Simulation summary

## tetragonal AgBO4Zn2 in #121
r²SCAN+rVV10 results
E_form: -1.67 eV per atom

## Tm2Hg in Pnma
r2SCAN results
E_form: -0.48 eV per atom

## rhombohedral SbSc3Te2 in #166
PBEsol results
E_form: -1.18 eV per atom

## Rb2TiO3 in Cmce
r2SCAN results
E_form: -2.63 eV per atom

## tetragonal AuN2P in #122
r2SCAN results
E_form: 0.15 eV per atom

## monoclinic CoHf2In in #12
r²SCAN+rVV10 results
E_form: -0.30 eV per atom

## cubic Laves phase LaRu2
r2SCAN results
E_form: -0.10 eV per atom

## Chevrel phase LiMo6S8
r2SCAN results
E_form: -0.88 eV per atom

## triclinic Ca8Fe8La8Mn7NbO48 in #1
r²SCAN+U results
E_form: -2.76 eV per atom

## monoclinic O3P4S6 in #11
r²SCAN+rVV10 results
E_form: -0.83 eV per atom

## hexagonal Ba5Li2O15W3 in #186
r²SCAN+rVV10 results
E_form: -2.92 eV per atom

## orthorhombic B12C2Mg in #74
r²SCAN+rVV10 results
E_form: -0.20 eV per atom

## orthorhombic BFe2Ni in #62
r2SCAN results
E_form: -0.15 eV per atom

## monoclinic CaLi9Mg3 in #12
r2SCAN results
E_form: 0.00 eV per atom

## Ta7Nb8C16Te in P-1, no spin
r2SCAN results
E_form: -0.44 eV per atom

## Nd5Ge3N in P63/mcm
r2SCAN results
E_form: -1.07 eV per atom

## monoclinic Mn2NbS6 in #12
r²SCAN+rVV10 results
E_form: -0.89 eV per atom

## orthorhombic AsGeY2 in #63
r²SCAN+rVV10 results
E_form: -1.40 eV per atom

## monoclinic C3Nd2W2 in #12
r2SCAN results
E_form: -0.28 eV per atom

## Cu2CdSnSe3S in Cm
HSE06 results
E_form: -0.51 eV per atom

## CaRh6Sb4 in P-6m2
r²SCAN+rVV10 results
E_form: -0.61 eV per atom

## monoclinic GeIn2Se in #11
r²SCAN+rVV10 results
E_form: -0.19 eV per atom

## hexagonal AsPtY in #194
r2SCAN results
E_form: -1.38 eV per atom

## monoclinic CrSb2 in #15
r2SCAN results
E_form: 0.06 eV per atom